Computed values

initially bare 4H-SiC(11-20) after adsorption of 14.9 Cl per nm² (cell area 1.07 nm²) was studied in r2SCAN+rVV10 (remark: a rebuilt layer, which a real surface needn't reach; from a provisional projection), where its Cl-Si ICOHP (avg.), added Cl attached to 1 Si equals -7.75 eV and its ICOBI bond index of the Cl–Si bonds, averaged over added Cl with Si coordination number 1 equals 0.90.